Calculated properties

trigonal YScAg₂Sn₂ [P3m1, #156]
functional: r²SCAN
states at Fermi level with spin-orbit coupling: 0.15 per eV per atom

triclinic PbCu₂MnCl₈ [P1̄, #2]
functional: r²SCAN+U+rVV10
states at Fermi level with spin-orbit coupling: 0.28 per eV per atom

triclinic Pd₄Au₅In [P1̄, #2]
functional: r²SCAN
states at Fermi level with spin-orbit coupling: 0.27 per eV per atom

tetragonal La₂NiAu₃Al₄ [P4̄m2, #115]
functional: r²SCAN
states at Fermi level with spin-orbit coupling: 0.56 per eV per atom

Ba7Bi2AsO2 [I4/mmm]
functional: r²SCAN+rVV10
states at Fermi level with spin-orbit coupling: 0.38 per eV per atom

Mn2AuC [R-3m]
functional: r²SCAN
states at Fermi level with spin-orbit coupling: 0.33 per eV per atom

Au2GaBi [R-3m]
functional: r²SCAN
states at Fermi level with spin-orbit coupling: 0.39 per eV per atom

orthorhombic PdPt₅Zn₂ [Pbam, #55]
functional: r²SCAN
states at Fermi level with spin-orbit coupling: 0.96 per eV per atom

hexagonal Ta₂BP [P6₃/mmc, #194]
functional: r²SCAN
states at Fermi level with spin-orbit coupling: 0.21 per eV per atom
cohesive energy with spin-orbit coupling: 7.09 eV/atom

monoclinic Cr₂Rh₆Ir [C2/m, #12]
functional: r²SCAN
states at Fermi level with spin-orbit coupling: 0.93 per eV per atom
cohesive energy with spin-orbit coupling: 5.09 eV/atom

tetragonal Ca₂Ir₃PdSi₄ [P4̄m2, #115]
functional: r²SCAN
states at Fermi level with spin-orbit coupling: 0.54 per eV per atom

hexagonal HfMn₂ [P6₃/mmc, #194]
functional: r²SCAN
states at Fermi level with spin-orbit coupling: 0.69 per eV per atom
cohesive energy with spin-orbit coupling: 4.33 eV/atom